DFT results

r2SCAN with independent particles and HSE06's gap, where absorption reaches 1 per μm gives LaCuCdP2 (space group #156) (gap: HSE06, wavelength: 589, thickness: 500) (remark: by direct transitions alone, 0.99 eV above the indirect gap) an E(α = 1 μm⁻¹) of 1.66 eV.
r2SCAN with independent particles and HSE06's gap, where absorption reaches 1 per μm gives trigonal Rb2GeF6 (gap: HSE06, wavelength: 589, thickness: 500) an E(α = 1 μm⁻¹) of 9.02 eV.